DFT results

formula; space group; theory; remark; result
Ni3P; I-4; r2SCAN+rVV10//rev-vdW-DF2; not checked against measurements; ΔfH at T = 298 K, harmonic, referenced to Ni(s) + black P -0.445 eV/atom
Ni5Al3; Cmmm; rev-vdW-DF2; -; enthalpy of formation at 298 K (harmonic approximation) -0.568 eV/atom
CsCl-type ScZn; -; RPBE//rev-vdW-DF2; not checked against measurements; enthalpy of formation at 298 K (harmonic approximation) -0.368 eV/atom
WP2; Cmc21; optB88-vdW//rev-vdW-DF2; not checked against measurements; ΔfH at T = 298 K, harmonic, referenced to W(s) + black P -0.369 eV/atom
Cu4O3; Fddd; r2SCAN+rVV10//rev-vdW-DF2; "not checked against measurements; open d shells are described poorly without a U"; enthalpy of formation at 298 K from solid Cu and O2 gas at 1 bar (harmonic approximation) -0.662 eV/atom
rock-salt ZrN; -; rev-vdW-DF2; not checked against measurements; enthalpy of formation at 298 K from solid Zr and N2 gas at 1 bar (harmonic approximation) -1.924 eV/atom
TiBr2; P-3m1; r2SCAN+rVV10//rev-vdW-DF2; "not checked against measurements; has imaginary modes; open d shells are described poorly without a U"; enthalpy of formation at 298 K from solid Ti and Br2 gas at 1 bar (harmonic approximation) -1.479 eV/atom
wurtzite CuH; -; rev-vdW-DF2; not checked against measurements; enthalpy of formation at 298 K from solid Cu and H2 gas at 1 bar (harmonic approximation) 0.153 eV/atom
Mo4O11; P21/c; RPBE//rev-vdW-DF2; "not checked against measurements; has imaginary modes; its phonons are doubtful"; enthalpy of formation at 298 K from solid Mo and O2 gas at 1 bar (harmonic approximation) -1.851 eV/atom
VCl3; R-3; r2SCAN+rVV10//rev-vdW-DF2; "not checked against measurements; has imaginary modes; open d shells are described poorly without a U"; enthalpy of formation at 298 K from solid V and Cl2 gas at 1 bar (harmonic approximation) -1.685 eV/atom
PdP3; Im-3; RPBE//rev-vdW-DF2; "not checked against measurements; counts from a falsely ferromagnetic state of an element"; ΔfH at T = 298 K, harmonic, referenced to Pd(s) + black P -0.282 eV/atom
Sc4C3; I-43d; r2SCAN+rVV10//rev-vdW-DF2; "not checked against measurements; counts from a magnetic state of an element, which rev-vdW-DF2 finds nonmagnetic"; enthalpy of formation at 298 K (harmonic approximation) -0.704 eV/atom
MoBr2; Cmce; RPBE//rev-vdW-DF2; not checked against measurements; enthalpy of formation at 298 K from solid Mo and Br2 gas at 1 bar (harmonic approximation) -0.658 eV/atom
V7Al45; C2/m; r2SCAN+rVV10//rev-vdW-DF2; -; enthalpy of formation at 298 K (harmonic approximation) -0.161 eV/atom
Co5B16; Pmma; rev-vdW-DF2; not checked against measurements; enthalpy of formation at 298 K (harmonic approximation) -0.173 eV/atom
cubic Hf3N4; I-43d; r2SCAN+rVV10//rev-vdW-DF2; not checked against measurements; enthalpy of formation at 298 K from solid Hf and N2 gas at 1 bar (harmonic approximation) -1.881 eV/atom
alpha-Ta5Si3; I4/mcm; optB88-vdW//rev-vdW-DF2; -; enthalpy of formation at 298 K (harmonic approximation) -0.515 eV/atom
triclinic WO3; P-1; optB88-vdW//rev-vdW-DF2; "not checked against measurements; has imaginary modes"; enthalpy of formation at 298 K from solid W and O2 gas at 1 bar (harmonic approximation) -2.364 eV/atom
V3P; P42/n; rev-vdW-DF2; not checked against measurements; ΔfH at T = 298 K, harmonic, referenced to V(s) + black P -0.667 eV/atom
tetragonal Mo5Si3; I4/mcm; rev-vdW-DF2; -; enthalpy of formation at 298 K (harmonic approximation) -0.368 eV/atom
ZrBr4; P2/c; rev-vdW-DF2; "not checked against measurements; has imaginary modes"; enthalpy of formation at 298 K from solid Zr and Br2 gas at 1 bar (harmonic approximation) -1.643 eV/atom
cubic NbC; -; rev-vdW-DF2; not checked against measurements; enthalpy of formation at 298 K (harmonic approximation) -0.649 eV/atom
D023 HfAl3; -; optB88-vdW//rev-vdW-DF2; -; enthalpy of formation at 298 K (harmonic approximation) -0.401 eV/atom
MoAl4; Cm; rev-vdW-DF2; -; enthalpy of formation at 298 K (harmonic approximation) -0.243 eV/atom